{"compound": "amorphous 2:1:3 indium-gallium-zinc oxide", "system": "O atom (bonded to 1 In and 3 Zn; 2.51 Å from the defect) at an O vacancy (charge 0; the missing O was bonded to 1 Ga and 2 Zn; nearest metals Ga at 1.4 Å, Zn at 1.5 Å, Zn at 2.1 Å, Zn at 3.1 Å and In at 3.5 Å)", "method": "LAK on r2SCAN geometries", "remark": "such values missed their lab check; a learned potential made the glass", "quadrupole coupling C_Q of ¹⁷O [MHz]": -2.26}
{"compound": "interstitial O near the a-HfO2/a-Al2O3 interface", "system": "0.9 Å into the amorphous HfO2 from interface 1, bonded to 1 Hf + 1 O at charge +2, bonded to 2 Al + 1 Hf at charge -2", "method": "r2SCAN", "remark": "one site in one model; a metastable level in HSE06; the glass itself may hold the carrier; not converged with the cell's size; its depth differs with its charge; the same calculation in HSE06 missed its lab check", "transition level above valence band of amorphous HfO2 (-1/-2) [eV]": 0.61}
{"compound": "TiN(001)/amorphous HfO2/TiN(001)", "system": "N atom (bonded to 3 Hf at 2.03 to 2.15 Å and 1 Ti at 2.14 Å; 0.1 Å from the defect's centre; 2.1 Å into the amorphous HfO2 from the electrode's outer plane) at an O vacancy (2.2 Å into the amorphous HfO2 from the electrode's outer plane) in a stack", "method": "r2SCAN", "remark": "one small model of the interface; the stack has a lower, rebuilt form; includes a wider rearrangement of the stack; atoms move off their sites", "Bader charge of N (ground state) [e]": -1.76, "gain of electrons on the atom with a core hole (in the bands within about 1 eV of the Fermi level)": 0.00}
{"compound": "bilayer of BiTeBr (Te-Bi-Br from the bottom) sliding from AbC AcB to AbC BaC stacking", "system": "site order: bottom to top, uppercase = anion", "method": "HSE06-D3(BJ) on r2SCAN+rVV10 geometries", "remark": "not checked against measurements", "change in the electrostatic potential step (vacuum above minus below) [mV]": -0.4, "switchable 2D polarization (half the magnitude of the change in the vertical dipole per area) [pC/m]": 0.002}
{"compound": "dissociation of adsorbed SiH2Cl2 into adsorbed SiHCl2 and H on the Cl-covered, Si-terminated Mo3Si(110) surface (8.9 Cl nm⁻²)", "system": "in-plane cell area 1.35 nm²", "method": "r2SCAN+rVV10//rev-vdW-DF2", "remark": "the same calculation in rev-vdW-DF2 missed its lab check on clean surfaces' barriers; the layer rearranges into a higher form than its reference, and a lower one may exist; the barrier may be too low, as DFT didn't follow the whole path", "reverse activation barrier from the separately adsorbed products [eV]": 1.23}
{"compound": "SiOCN (amorphous, 11 at% H, model formula Si40O40N18C10H14)", "system": "reaction Si-C + HCl → Si-Cl + H-C of one molecule with one Si-C bond, one 2.03 Å Si–C bond chosen for a low transition state, attacked Si bonded to 1 O, 1 N and 2 C, leaving C bonded to 4 Si at 99°, 115° and 116° to the bond", "method": "PBE0-D3(BJ) on r2SCAN+rVV10 geometries", "remark": "the same calculation in r2SCAN+rVV10 missed its lab check on reaction energies; the glass is a bond-switching model", "reaction energy (from the free gas and the empty glass, negative if favourable) [eV]": -0.07}
{"compound": "monoclinic hafnium dioxide", "space_group": "No. 14", "system": "pair made of a zirconium dopant on a hafnium site and a tungsten dopant on a hafnium site, charge 0, spin 1, about C1 symmetry, nucleus: O with 1 Zr at 2.04 Å, 1 W at 2.05 Å and 1 Hf at 2.11 Å, 2.05 Å from the atom with the most spin", "method": "HSE06", "principal ¹⁷O hyperfine value (smallest in size) [MHz]": 2.92, "principal ¹⁷O hyperfine value (middle in size) [MHz]": -3.35, "principal ¹⁷O hyperfine value (largest in size) [MHz]": 7.58, "core-polarization part of the isotropic ¹⁷O hyperfine coupling [MHz]": 2.31}
{"compound": "amorphous indium zinc oxide with an atomic In:Zn ratio of 2:1", "system": "In atom (bonded to 6 O at 2.08 to 2.29 Å), quenched structure 3, no defects", "method": "r2SCAN", "remark": "such values missed their lab check, which had only other elements; a learned potential made the glass", "quadrupole coupling C_Q of ¹¹⁵In [MHz]": -152, "field-gradient asymmetry η": 0.76}
{"compound": "gas-phase reaction Ni(dmap)2 + CH3 → Ni(CH3N(CH3)CH2CH(CH2)O)(dmap) + CH4", "system": "dmap: 1-dimethylamino-2-propoxide", "method": "r2SCAN-D4//ωB97X-D3(BJ)", "remark": "the same calculation in ωB97M-V missed its lab check on activation energies", "activation enthalpy at 298 K (from separated reactants, doublet path) [kJ/mol]": 38.5}
{"compound": "bare Pt(111)", "system": "reaction RuCp2 → C10H9Ru* + H* (dissociative adsorption), 1.07 nm² cell", "method": "rev-vdW-DF2//r2SCAN+rVV10", "remark": "r2SCAN+rVV10 missed its lab check on barriers; a barrierless path may exist; a higher saddle may lie on the way; a lower path may exist; its electronic state is in doubt; the saddle covers only a later part of the step; the saddle covers only part of the step", "reverse barrier [eV]": 0.38}
{"compound": "aqueous conversion of [Ba(C6H5O7)(OH)(H2O)6]²⁻ (distorted bicapped square antiprismatic, singlet, ligand bound by 1 alcohol OH and 2 carboxyl O, protonated at coordinated alcohol O) to [Ba(C6H5O7)(OH)(H2O)5]²⁻ (dodecahedral, singlet, ligand bound by 2 carboxyl O, protonated at alcohol O)", "system": "balanced by liquid water; ligand, in any protonation state: citrate", "method": "LC-ωPBE-D3(BJ)/SMD//B3LYP-D4 with no outer waters", "remark": "not checked against measurements", "standard Gibbs energy change at 25 °C [kJ/mol]": 5.8}
{"compound": "amorphous Ru35W65", "system": "melt-quenched, atoms at rest", "method": "PBEsol + Kubo-Greenwood", "remark": "the same calculation in r2SCAN missed its lab check on glasses; one sample is partly crystalline; a learned potential made the glass", "residual resistivity [μΩ cm]": 119}
{"compound": "the reaction SiHCl3* → SiHCl2* + Cl* on Co/Si-terminated CoSi(100) precovered with 1.3 iPr-amd per nm²", "system": "1.56 nm² cell, iPr-amd: N,N'-diisopropylacetamidinate", "method": "optB88-vdW//rev-vdW-DF2", "remark": "not checked against measurements", "reaction energy (each species adsorbed separately) [eV]": -1.50}
{"compound": "Ti(CH3)Cl3* → Ti(CH3)Cl2* + Cl* on Si-terminated C54-TiSi2(111) with 17.6 H/nm² preadsorbed", "system": "in-plane cell area 1.36 nm²", "method": "harmonic transition-state theory on rev-vdW-DF2", "remark": "this method missed its lab check on clean surfaces' barriers; the surface itself rearranges; the layer rearranges into a higher form than its reference, and a lower one may exist; it may split as it lands; the layer has a lower arrangement that the search missed; the barrier may be far too high, as the path may not begin at the reactant's lowest pose; the saddle has no imaginary mode on a rigid slab; the search may have missed a lower arrangement of the layer; may include a further rebuilding of the surface; may be too fast, as any rise to the separated fragments isn't counted", "log10 of the forward rate constant in s⁻¹ (200 °C)": 3.0, "log10 of the forward rate constant in s⁻¹ (300 °C)": 5.0, "log10 of the forward rate constant in s⁻¹ (400 °C)": 6.4}
{"compound": "low quartz (silicon dioxide)", "system": "pair made of a hydrogen interstitial and a sulfur dopant on an oxygen site, charge 0, spin 1/2, about C1 symmetry, nucleus: O with 2 Si at 1.61 Å, 2.57 Å from the atom with the most spin", "method": "HSE06", "remark": "this charge is never the stable one", "net p spin on the atom (in its PAW sphere) [electrons]": 0.013}
{"compound": "OH- and NH-covered beta-phase Si3N4(0001) (6.0 and 6.0 per nm², respectively)", "system": "C atom (bonded to 3 H and Al; one of 3 alike) of intact adsorbed AlMe3, 0.67 nm⁻² coverage", "method": "HSE06 ΔSCF on r2SCAN+rVV10 geometries", "remark": "its lab check passed, but had no case like this; the surface is metastable, as it has a lower form", "core-level C 1s binding energy (from the vacuum level of the adsorbate-free surface, calibrated to one measured line) [eV]": 288.50}
{"compound": "amorphous 1:1:2 indium-gallium-zinc oxide", "system": "O atom (bonded to 3 In; 3.20 Å from the defect) at an O vacancy (charge +2; the missing O was bonded to 2 In and 1 Ga; nearest metals In at 2.3 Å, In at 2.3 Å, Ga at 3.2 Å, Ga at 3.3 Å and Ga at 3.3 Å)", "method": "LAK on r2SCAN geometries", "remark": "such values missed their lab check; a learned potential made the glass; includes a lasting rearrangement of the glass", "quadrupole coupling C_Q of ¹⁷O [MHz]": 4.24}
{"compound": "4H-SiC", "space_group": "P63mc", "system": "As on Si's site next to P on Si's site, 4H polytype, charge 0, Cs symmetry, local vibrational mode: the highest of 2, mainly a stretch of C-P", "method": "HSE06 at r2SCAN's lattice", "remark": "the structure may be metastable in r2SCAN", "harmonic wavenumber [cm-1]": 1098}
{"compound": "Al7BN8", "space_group": "Cm", "system": "Ir on Al's site, an ordered alloy, on the 4b site with 4 N neighbours at a mean 1.90 Å", "method": "DD-RSH-CAM", "remark": "spin-orbit coupling matters here, and is left out; less sure for a partly filled d or f shell; a charge may not be stable", "transition level above valence band (+4/+3) [eV]": 0.15, "transition level below conduction band (+4/+3) [eV]": 5.75}
{"compound": "amorphous indium zinc oxide with an atomic In:Zn ratio of 1:3", "system": "O atom (bonded to 4 Zn at 2.00 to 2.15 Å), quenched structure 7, no defects", "method": "r2SCAN", "remark": "such values missed their lab check; a learned potential made the glass", "quadrupole coupling C_Q of ¹⁷O [MHz]": -1.91, "field-gradient asymmetry η": 0.69}
{"compound": "1T-hafnium disulphide", "system": "lead dopant on a hafnium site", "method": "r2SCAN+rVV10 with HSE06 band edges", "remark": "a charge may not be stable; such peaks were too low in GaN", "emission peak if radiative (electron capture at charge -1) [eV]": 0.65}
{"compound": "ordered Hf0.5Zr0.5O2", "space_group": "No. 7", "system": "gold dopant on a hafnium site, net spin moment: 0 μB for charge +1, 1 μB for charge 0", "method": "HISS", "remark": "such values missed their lab check", "relaxation energy (charge +1, from the geometry of charge 0) [eV]": 1.66, "Huang Rhys factor (charge +1, from the geometry of charge 0)": 42, "effective phonon energy (charge +1, along the +1/0 configuration coordinate) [meV]": 35, "relaxation energy (charge 0, from the geometry of charge +1) [eV]": 1.91, "Huang Rhys factor (charge 0, from the geometry of charge +1)": 65, "effective phonon energy (charge 0, along the +1/0 configuration coordinate) [meV]": 26}
{"compound": "amorphous gallium zinc oxide with an atomic Ga:Zn ratio of 1:5", "system": "Ga atom (bonded to 4 O; 3.10 Å from the defect) at interstitial H (charge +1; as a hydroxyl; nearest metals Zn at 2.4 Å, Zn at 2.6 Å, Zn at 3.1 Å, Ga at 3.1 Å and Zn at 3.1 Å)", "method": "HSE06 on r2SCAN geometries", "remark": "such values missed their lab check; a learned potential made the glass", "quadrupole coupling C_Q of ⁷¹Ga [MHz]": 17.4}
{"compound": "trisilylamine adsorbed on fluorinated bixbyite Y2O3(111), with 3.1 bridging F per nm²", "system": "adsorbed as the whole molecule, 0.52 per square nanometre", "method": "RPBE-D3//r2SCAN+rVV10", "remark": "not checked against measurements", "adsorption energy (negative if bound) [eV]": -0.93}